Computed values

According to r2SCAN+U, Rb2MnV2O7 [P42/mnm] has a V quadrupolar coupling magnitude of 4.43 MHz and a V NQR frequency ν_NQR (highest line) of 0.930 MHz.

At the r2SCAN level, intermetallic Ca2PdPt3Sn4 [No. 115] shows an ε2 at 0.5 eV excluding the intraband (Drude) term of 57, an ε2 at 0.75 eV excluding the intraband (Drude) term of 62, an ε2 at 1 eV excluding the intraband (Drude) term of 38, an ε2 at 1.25 eV excluding the intraband (Drude) term of 25, an ε2 at 1.5 eV excluding the intraband (Drude) term of 20 and an ε2 at 2 eV excluding the intraband (Drude) term of 11.

At the r2SCAN level, CsF5 (cesium fluoride) [No. 194] shows an EFG tensor eigenvalue Vzz for Cs of -3.31 ×10²¹ V/m², a ηQ(Cs) of 0.00, a Cs quadrupolar coupling magnitude of 0.275 MHz and a Cs NQR frequency ν_NQR (highest line) of 0.059 MHz.

At the r2SCAN level, CoAl2Si2 [C2/m] shows a CIELAB lightness L* of 78, a CIELAB a* (+ red, − green) of 1, a yellowness (b*) of 1 and a CIELAB chroma C* of 2.

According to r2SCAN, intermetallic Sc2Rh3In [No. 123] has an average net Bader charge per Sc atom of 1.58 e, an average net Bader charge per Rh atom of -1.24 e and an average net Bader charge per In atom of 0.57 e.

According to r2SCAN, intermetallic NiIrCu2 [No. 99] has a ρλ product along the least favorable axis of 15.3 ×10⁻¹⁶ Ω m² and a spin polarisation of the current of 55 %.

At the r2SCAN level, LaZrGe (lanthanum zirconium germanide) [No. 139] shows a site-projected magnetic moment of La of 0.29 μB, a site-projected magnetic moment of Zr of 0.52 μB and a site-projected magnetic moment of Ge of -0.05 μB.

At the r2SCAN+U level, KNa2PuCl6 (potassium sodium plutonium chloride) [No. 146] shows an EFG tensor eigenvalue Vzz for K of 0.74 ×10²¹ V/m², a ηQ(K) of 0.14, a K quadrupolar coupling magnitude of 1.08 MHz and a K NQR frequency ν_NQR (highest line) of 0.544 MHz.